{"formula": "Sn4SiSe10", "sg": "P-3m1, no. 164", "xc": "optB88-vdW", "formation energy [eV per atom]": -0.26}